a-SiO2 (4.1 OH/nm²), pentakis(dimethylamido)tantalum adsorbed on a full inhibitor layer of (dimethylamino)trimethylsilane (bound by SiMe3(NMe2) + H* → SiC3H9* + C2H7N; 2.8 per nm²), supercell area 1.45 nm², p_gas = 10 Pa; transition-state theory on ωB97M-V//r2SCAN+rVV10 (remark: not checked against measurements; one patch of a glass that a learned potential made; the slab has a lower form; with estimated vibrations); log₁₀ of the equilibrium fractional surface coverage of the undissociated molecule at 250 °C, reactions excluded -9.3